Within PBEsol on HSE06 geometries, the Be_Si–S_C complex in 4H-silicon carbide (space group P63mc) (4H polytype, charge +1, spin 1/2, on the hexagonal site of Si and the quasi-cubic site of C, about C1 symmetry, nucleus: Si with 4 C at 1.87 to 1.89 Å, 1.87 Å from the atom with the most spin, the lower in isotropic coupling's size of 2 such) (remark: the isotropic part lacks core polarization) is found to have an isotropic ²⁹Si hyperfine coupling a of 12.6 MHz and an axial ²⁹Si hyperfine coupling b (A∥ = a + 2b) of 0.22 MHz.

The Al_Si–V_O complex in hafnon (hafnium silicate) (charge 0, spin 1/2, about Cs symmetry, nucleus: Si with 4 O at 1.63 to 1.65 Å, 5.46 Å from the atom with the most spin) was studied in r2SCAN on HSE06 geometries (remark: the isotropic part lacks core polarization), where its isotropic ²⁹Si hyperfine coupling a equals -18.7 MHz and its axial ²⁹Si hyperfine coupling b (A∥ = a + 2b) equals -0.75 MHz.

Within r2SCAN on HSE06 geometries, the C_O–K_i complex in low quartz (silica) (charge +1, spin 1, about C1 symmetry, nucleus: Si with 3 O at 1.59 to 1.63 Å and 1 C at 1.82 Å, 1.82 Å from the atom with the most spin) (remark: the isotropic part lacks core polarization) is found to have an isotropic ²⁹Si hyperfine coupling a of 36.4 MHz and an axial ²⁹Si hyperfine coupling b (A∥ = a + 2b) of 1.75 MHz.

Within DD-PBE0 on HSE06 geometries, Bi_Si in silicon-I (charge 0, spin 1/2, about Td symmetry, nucleus: Si with 4 Si at 2.36 Å, 6.67 Å from the atom with the most spin, mean of 4 alike) (remark: the cell is far too small for this state; the isotropic part lacks core polarization) is found to have an isotropic ²⁹Si hyperfine coupling a of -6.28 MHz and an axial ²⁹Si hyperfine coupling b (A∥ = a + 2b) of -0.09 MHz.

Within HSE06, Rh on Si's site in β-Si3N4 (space group P63/m) (charge -1, spin 1, about C1 symmetry, nucleus: Si with 4 N at 1.68 to 1.77 Å, 2.85 Å from the atom with the most spin) (remark: the isotropic part lacks core polarization) is found to have an isotropic ²⁹Si hyperfine coupling a of 4.47 MHz and an axial ²⁹Si hyperfine coupling b (A∥ = a + 2b) of -0.73 MHz.

B on Ge's site next to interstitial F in zinc-blende SiGe (space group F-43m) (an ordered alloy, charge -1, spin 1/2, about Cs symmetry, nucleus: Si with 4 Ge at 2.39 to 2.40 Å, 5.51 Å from the atom with the most spin) was studied in DD-PBE0 on HSE06 geometries (remark: this charge is never the stable one; probably depends on the cell's size; the isotropic part lacks core polarization), where its isotropic ²⁹Si hyperfine coupling a equals -43.8 MHz and its axial ²⁹Si hyperfine coupling b (A∥ = a + 2b) equals -3.12 MHz.

Cr_Si in sinoite (disilicon dinitride oxide) (charge -2, spin 2, about C1 symmetry, nucleus: Si with 1 O at 1.65 Å and 3 N at 1.65 to 1.76 Å, 3.22 Å from the atom with the most spin) was studied in DD-PBE0 on HSE06 geometries (remark: the isotropic part lacks core polarization), where its isotropic ²⁹Si hyperfine coupling a equals -5.84 MHz and its axial ²⁹Si hyperfine coupling b (A∥ = a + 2b) equals -0.54 MHz.